## cubic Si3N4
DFT-PBE results
remark: doubtful: it includes the strain energy of another functional's geometry
energy per atom referenced to the I-43d structure: 45.06 meV per atom